Formula	Space group	Theory	Calculated smallest direct gap [eV]
ordered In2CS0.5Se0.5	I-4, no. 82	TASK	1.327